DFT results

Within r²SCAN, Si6TaV2 (C222, #21) (under 2.5 GPa pressure) is found to have a unit-cell parameter a of 4.632 angstrom, a b of 7.950 angstrom, a lattice constant c of 6.380 angstrom, a density of 6.380 g/cm³, an average nearest-neighbor distance of 2.478 angstrom and a shortest Ta–neighbor distance in the first coordination shell of 2.575 angstrom.
Within r2SCAN+rVV10, Se8Te3W (R-3m, #166) is found to have a unit-cell parameter a of 7.897 angstrom, a lattice constant c of 18.17 angstrom, a density of 6.085 g/cm³ and an average nearest-neighbor distance of 2.647 angstrom.
Within PBEsol, Ni5Sn (Cmmm, #65) is found to have a unit-cell parameter a of 3.659 angstrom, a b of 10.60 angstrom, a lattice constant c of 3.630 angstrom, a density of 9.723 g/cm³ and an average nearest-neighbor distance of 2.478 angstrom.
Al3Fe8 (R-3m, #166) (ferromagnetic) was studied in r²SCAN, where its unit-cell parameter a equals 4.088 angstrom, its lattice constant c equals 27.57 angstrom, its density equals 6.586 g/cm³ and its average nearest-neighbor distance equals 2.457 angstrom.
Ga8Si3GeO4 (C2) (+1.5% biaxial strain in the (100) plane) was studied in r²SCAN, where its unit-cell parameter a equals 7.051 angstrom, its b equals 10.68 angstrom, its lattice constant c equals 7.235 angstrom, its density equals 4.748 g/cm³, its average nearest-neighbor distance equals 2.162 angstrom and its shortest Ga–neighbor distance in the first coordination shell equals 2.087 angstrom.
Within r²SCAN, ordered Ta1.5Nb0.5O5 (P1, #1) (-3% uniaxial deformation along [100]) is found to have a unit-cell parameter a of 4.730 angstrom, a b of 5.610 angstrom, a lattice constant c of 6.875 angstrom, a density of 7.948 g/cm³, an average nearest-neighbor distance of 1.886 angstrom and a shortest O–neighbor distance in the first coordination shell of 1.813 angstrom.
C4Cl3CoO4Si (R3, #146) was studied in HSE06+D3, where its unit-cell parameter a equals 10.02 angstrom, its lattice constant c equals 8.972 angstrom, its density equals 1.952 g/cm³, its average nearest-neighbor distance equals 1.469 angstrom, its shortest C–neighbor distance in the first coordination shell equals 1.135 angstrom and its longest C bond length in the first coordination shell equals 1.142 angstrom.
Within HSE06, Cd3Be5S4Se4 (P3m1) is found to have a unit-cell parameter a of 3.761 angstrom, a lattice constant c of 25.58 angstrom, a density of 4.380 g/cm³, an average nearest-neighbor distance of 2.255 angstrom, a shortest Be–neighbor distance in the first coordination shell of 2.064 angstrom and a longest Be bond length in the first coordination shell of 2.289 angstrom.